DFT results

Crystal; Functional; Remark; Distance to the nearest Zr atom (at the easiest hop's saddle) [Å]; Height above the clean surface's outermost atom (at the easiest hop's saddle) [Å]; Magnitude of its Hirshfeld spin moment (at the easiest hop's saddle) [μB]
a single Co adatom on Zr(0001); PBEsol; functionals disagree on its spin; 2.34; 1.61; 0.00